Calculations on Ca24Mg7SnO32 (calcium magnesium tin oxide) [Fmmm, no. 69] with DFT (r2SCAN) yield a ρ_calc of 3.53 g/cc, a formation energy with respect to competing phases of 105 meV atom⁻¹ and an atomisation energy per atom of 5.45 eV/atom.
Calculations on Al4As3N [P-43m, no. 215] with DFT (r2SCAN) yield a ρ_calc of 3.80 g/cc, a formation energy with respect to competing phases of 253 meV atom⁻¹ and an atomisation energy per atom of 4.09 eV/atom.
With DFT (r2SCAN), we obtain for Ti18Pt42F [C2/m] (no spin) a ρ_calc of 16.30 g/cc, an atomisation energy per atom of 6.23 eV/atom and a N(E_F) of 0.352 per eV per atom.
Calculations on K2CoV2O7 [P-421m] with r2SCAN+U yield a ρ_calc of 2.92 g/cc and a formation energy with respect to competing phases of -29 meV atom⁻¹.
With r2SCAN0, we obtain for Ca24Mg7HgO32 (calcium magnesium mercury oxide) [Fmmm, no. 69] a ρ_calc of 3.77 g/cc and a formation energy with respect to competing phases of 92 meV atom⁻¹.
With r2SCAN+rVV10, we obtain for YTiSi (yttrium titanium silicide) [P4/nmm, no. 129] a ρ_calc of 4.45 g/cc, a formation energy with respect to competing phases of -34 meV atom⁻¹, an atomisation energy per atom of 5.45 eV/atom and a N(E_F) of 0.40 per eV per atom.
Calculations on Zr3GaC [Cmcm] with DFT (r2SCAN) yield a ρ_calc of 6.63 g/cc, a formation energy with respect to competing phases of -27 meV atom⁻¹, an atomisation energy per atom of 6.29 eV/atom and a N(E_F) of 0.63 per eV per atom.
With DFT (r2SCAN), we obtain for AsTeSe [C2/m, no. 12] a ρ_calc of 5.21 g/cc and an atomisation energy per atom of 2.59 eV/atom.
With r2SCAN+rVV10, we obtain for Zn2Sn2BiP3 (zinc tin bismuth phosphide) [C2, no. 5] a ρ_calc of 5.60 g/cc, a formation energy with respect to competing phases of 71 meV atom⁻¹ and an atomisation energy per atom of 3.06 eV/atom.
With DFT (r2SCAN), we obtain for Ho2Cu2Zn [P4/mbm] a ρ_calc of 8.96 g/cc, a formation energy with respect to competing phases of 41 meV atom⁻¹ and a N(E_F) of 0.81 per eV per atom.
Calculations on CdAl2 intermetallic [P-3m1, no. 164] with DFT (r2SCAN) yield a ρ_calc of 5.08 g/cc, a formation energy with respect to competing phases of 115 meV atom⁻¹, an atomisation energy per atom of 2.64 eV/atom and a N(E_F) of 0.35 per eV per atom.
Calculations on Sr7Pa4MoF44 (strontium protactinium molybdenum fluoride) [P1, no. 1] with DFT (r2SCAN) yield a ρ_calc of 4.65 g/cc, a formation energy with respect to competing phases of 40 meV atom⁻¹ and an atomisation energy per atom of 5.11 eV/atom.